Computed values

compound	space group	method	volume per atom [Å³/atom]
Rb3HoSc2Te6	C2/m	r2SCAN+rVV10	34.5
La₃Cu₃Ag	C2/m	r2SCAN	23.9
EuPd₂As₂	I4/mmm	r2SCAN	19.3
Nb₄RuPt₃	Pmmm	r2SCAN	16.0
EuNb₂V₂O₁₁	R3̄m	r2SCAN	14.8
MgTa₃Fe₈	P3m1	r2SCAN	13.4
TiFeIn₅	P4/mmm	r2SCAN	20.8
Sc₁₀Si₃Sb₃	P6̄2m	r2SCAN	21.2
C₁₆H₁₆N₂O₄S	P2₁	r2SCAN+rVV10	9.7
GdScGe	I4/mmm	r2SCAN	23.6
NaSb(CO3)(SO4)	P21	r2SCAN	16.4
Ba₂CuAuP₂	P6̄m2	r2SCAN+rVV10	24.3
LuRhIn₅	P4/mmm	r2SCAN	22.3
V₃InC₂	P6₃/mmc	r2SCAN	11.8
NaTmMgCl₆	P3̄1c	r2SCAN+rVV10	24.6
C₃₀H₂₂Co₂N₄O₁₀	P1̄	r2SCAN+rVV10	9.4
TlCaFeCl₅	C2/c	r2SCAN+U+rVV10	28.7
LiYNpS₄	Imma	r2SCAN+rVV10	24.9
CeFe₂Al₁₀	Cmcm	r2SCAN	15.6
Y2SeS	R-3m	r2SCAN	22.6
Ba₂AgGa₃Al₄	P4̄m2	r2SCAN	22.8
Pt₆CuZn₁₀	P3̄1m	r2SCAN	14.5
Sc₄In	I4/m	r2SCAN	23.7
CaHg2Br6	C2/c	r2SCAN+rVV10	32.3
RbPrHgSe3	Cmcm	r2SCAN+rVV10	30.8
CsGd₂CuSeS₃	Cmcm	r2SCAN+rVV10	25.2
Mg2Co3Sb	R-3m	r2SCAN	15.3
CuNiV₄O₁₂	C2	r2SCAN+U	13.0
Li₄NiNbO₆	C2	r2SCAN+U	8.9
CuZnNiF₆	P4₂nm	r2SCAN+U	11.2
Ni2PtCu2Zn2	C2/m	r2SCAN	12.2
ScMgZn₁₇	R3m	r2SCAN	15.1